First-principles data

[r2SCAN] Lu-doped wurtzite AlN with Lu on 41.7% of cation sites, stress-free, one quasi-random Al28Lu20N48 cell, single domain (remark: not checked against measurements): piezoelectric constant e33 = 2.21 C/m², piezoelectric constant e31 = -0.70 C/m², piezoelectric constant e15 = -0.27 C/m², piezoelectric constant e31,f of a clamped film = -2.10 C/m²
[PBEsol] wurtzite AlN with Zn on 8.33% of the cation sites and Hf on 8.33% of the cation sites, (0001) film at -2% biaxial strain, one quasi-random Al40Zn4Hf4N48 cell, single domain (remark: not checked against measurements): piezoelectric constant e33 = 1.48 C/m², piezoelectric constant e31 = -0.80 C/m², piezoelectric constant e15 = -0.48 C/m², piezoelectric constant e31,f of a clamped film = -1.32 C/m²
[PBEsol] AlN (wurtzite), (0001) film at 0% biaxial strain, single domain (remark: not checked against measurements): piezoelectric constant e33 = 1.59 C/m², piezoelectric constant e31 = -0.64 C/m², piezoelectric constant e15 = -0.34 C/m², piezoelectric constant e31,f of a clamped film = -1.12 C/m²
[LDA] wurtzite AlN alloyed with Ca and Zr at 16.7% and 16.7% of the cation sites, respectively, (0001) film at -2% biaxial strain, one quasi-random Al32Ca8Zr8N48 cell, single domain (remark: not checked against measurements): piezoelectric constant e33 = 1.56 C/m², piezoelectric constant e31 = -0.89 C/m², piezoelectric constant e15 = -0.54 C/m², piezoelectric constant e31,f of a clamped film = -1.70 C/m²
[PBEsol] Hf0.5Zr0.5O2 (polar orthorhombic Pca2₁) doped with Mg on 3.12% of the cation sublattice and charge-balanced by vacancies on 1.56% of O sites, (001) film at +1% biaxial strain, one quasi-random Zr16Hf15MgO63 cell, single domain, axis 1 the long one and 3 along the polarization as counted from fluorite (remark: not checked against measurements): piezoelectric constant e33 = -1.59 C/m², piezoelectric constant e31 = -1.94 C/m², piezoelectric constant e32 = -1.63 C/m², piezoelectric constant e15 = -0.36 C/m², piezoelectric constant e24 = 0.62 C/m²
[r2SCAN] wurtzite ZnO with Li on 4.17% of the cation sites and Y on 4.17% of the cation sites, stress-free, one quasi-random Zn44Li2Y2O48 cell, single domain (remark: not checked against measurements): piezoelectric constant e33 = 1.50 C/m², piezoelectric constant e31 = -0.67 C/m², piezoelectric constant e15 = -0.49 C/m², piezoelectric constant e31,f of a clamped film = -1.53 C/m²
[LDA] wurtzite GaN with Y on 41.7% of the cation sites, stress-free, one quasi-random Ga28Y20N48 cell, single domain (remark: not checked against measurements): piezoelectric constant e33 = 2.14 C/m², piezoelectric constant e31 = -0.69 C/m², piezoelectric constant e15 = -0.38 C/m², piezoelectric constant e31,f of a clamped film = -2.11 C/m²
[r2SCAN+rVV10] wurtzite AlN alloyed with Li and Si at 12.5% and 25% of the cation sites, respectively, stress-free, one quasi-random Al30Si12Li6N48 cell, single domain (remark: not checked against measurements): piezoelectric constant e33 = 1.48 C/m², piezoelectric constant e31 = -0.50 C/m², piezoelectric constant e15 = -0.26 C/m², piezoelectric constant e31,f of a clamped film = -0.91 C/m²
[r2SCAN] polar orthorhombic (Pca21) HfO2 with Mn on 9.38% of the cation sites and compensating vacancies on 4.69% of the O sites, stress-free, one quasi-random Hf29Mn3O61 cell, single domain, axis 1 the long one and 3 along the polarization as counted from fluorite (remark: not checked against measurements; the polar phase is strongly distorted): piezoelectric constant e33 = 0.69 C/m², piezoelectric constant e31 = 0.53 C/m², piezoelectric constant e32 = -0.53 C/m², piezoelectric constant e15 = -0.02 C/m², piezoelectric constant e24 = 0.87 C/m²
[r2SCAN] Hf0.25Zr0.75O2 (polar orthorhombic Pca2₁) doped with Sc on 6.25% of the cation sublattice and charge-balanced by vacancies on 1.56% of O sites, stress-free, one quasi-random Zr23Hf7Sc2O63 cell, single domain, axis 1 the long one and 3 along the polarization as counted from fluorite (remark: not checked against measurements): piezoelectric constant e33 = -1.22 C/m², piezoelectric constant e31 = -1.62 C/m², piezoelectric constant e32 = -1.62 C/m², piezoelectric constant e15 = -0.25 C/m², piezoelectric constant e24 = 0.68 C/m²
[PBEsol] Hf0.5Zr0.5O2 (polar orthorhombic Pca2₁) doped with Sc on 6.25% of the cation sublattice and charge-balanced by vacancies on 1.56% of O sites, (001) film at +2% biaxial strain, one quasi-random Hf15Zr15Sc2O63 cell, single domain, axis 1 the long one and 3 along the polarization as counted from fluorite (remark: not checked against measurements): piezoelectric constant e33 = -1.88 C/m², piezoelectric constant e31 = -2.54 C/m², piezoelectric constant e32 = -1.75 C/m², piezoelectric constant e15 = -0.51 C/m², piezoelectric constant e24 = 0.52 C/m²
[r2SCAN+rVV10] polar orthorhombic HfO2 (space group 29) with a cation-site Sn fraction of 6.25%, (111) film at -2% biaxial strain, one quasi-random Hf30Sn2O64 cell, single domain, axis 1 the long one and 3 along the polarization as counted from fluorite (remark: not checked against measurements): piezoelectric constant e33 = -1.82 C/m², piezoelectric constant e31 = -1.35 C/m², piezoelectric constant e32 = -1.52 C/m², piezoelectric constant e15 = -0.16 C/m², piezoelectric constant e24 = 0.63 C/m²